Computed values

r2SCAN meta-GGA run on BaCaPt2As2 (P-3m1) finished: Re(ε) at 633 nm = -4.9, imaginary dielectric function ε2(633 nm) = 6.3
r2SCAN meta-GGA run on Ti3Mn2Fe (P4/mmm) finished: Re(ε) at 633 nm = 3.9, imaginary dielectric function ε2(633 nm) = 16
r2SCAN meta-GGA run on CaBi2TeO8 (Cmmm) finished: Re(ε) at 633 nm = 4.6, imaginary dielectric function ε2(633 nm) = 1.2
r2SCAN meta-GGA run on Sr2Cu3SnGe4 (P-4m2) finished: Re(ε) at 633 nm = 2.4, imaginary dielectric function ε2(633 nm) = 19
r2SCAN meta-GGA run on Ta6Zn7 (R-3m) finished: Re(ε) at 633 nm = -1.1, imaginary dielectric function ε2(633 nm) = 24
r2SCAN meta-GGA run on Sr2Ag3Ga (Pmm2) finished: Re(ε) at 633 nm = -9.6, imaginary dielectric function ε2(633 nm) = 9.5
r2SCAN meta-GGA run on Ag7Au5 (Pmm2) finished: Re(ε) at 633 nm = -15, imaginary dielectric function ε2(633 nm) = 1.8
r2SCAN meta-GGA run on ScHfRuRh (P4mm) finished: Re(ε) at 633 nm = -1.9, imaginary dielectric function ε2(633 nm) = 15
r²SCAN+rVV10 run on CdIn4Sb4S (R3m) finished: Re(ε) at 633 nm = 17, imaginary dielectric function ε2(633 nm) = 9.8
r2SCAN meta-GGA run on Ti2Nb3Al4 (C2/m) finished: Re(ε) at 633 nm = 0.05, imaginary dielectric function ε2(633 nm) = 23
r2SCAN meta-GGA run on Sc3Rh4Ga2 (P-3m1) finished: Re(ε) at 633 nm = 0.48, imaginary dielectric function ε2(633 nm) = 23
r2SCAN meta-GGA run on Cr2Ir3Zn (P4/mmm) finished: Re(ε) at 633 nm = -7.3, imaginary dielectric function ε2(633 nm) = 33